First-principles data

Ca2MgS3 [Immm] by r2SCAN → slope of E_g versus pressure -35.0 meV/GPa, calculated V(dE_g/dV) 2.30 eV, calculated change in the smallest direct energy gap per unit volumetric strain 1.17 eV, K 65.7 GPa
Sc6ON2 [C2/m] by r2SCAN → Bader partial charge averaged over O sites -1.60 e, Bader partial charge averaged over N sites -2.11 e